| crystal | space group | method | result |
|---|---|---|---|
| Ba3AsN | Pnma, No. 62 | r2SCAN+rVV10 | electron mass parallel to the a-axis 0.53 m₀; m_e* along b 0.62 m₀; c-axis electron effective mass 1.7 m₀ |
| C14H32B2MnO18 | P-1, No. 2 | r2SCAN+rVV10 | m_h* (4° from b) 29 m₀ |
| C6H6ClNO2 | P2_1/m, No. 11 | r2SCAN+rVV10 | enthalpy of formation -0.40 eV/atom |
| GaPSe2S2 | C2, No. 5 | r2SCAN+rVV10 | EFG V_zz (Ga) 2.44 ×10²¹ V/m²; EFG asymmetry (Ga) 0.77; magnitude of e²qQ/h at the Ga site 10.1 MHz; highest ν_NQR(Ga) 5.54 MHz; EFG V_zz (P) -0.33 ×10²¹ V/m²; EFG asymmetry (P) 0.04 |